DFT results

## barium strontium bismuth oxide (Ba2Sr2Bi2O) (I4/mmm)
r2SCAN results
remark: doubtful: the cell and its end members may not have kept one structure
ΔH_mix relative to Ba4Bi2O (I4/mmm) and Sr4Bi2O (I4/mmm): 87.30 meV atom⁻¹

## barium strontium bismuth oxide (Ba3SrBi2O) (Immm)
PBEsol+D3 results
remark: doubtful: the cell and its end members may not have kept one structure
ΔH_mix relative to Ba4Bi2O (I4/mmm) and Sr4Bi2O (I4/mmm): -16.69 meV atom⁻¹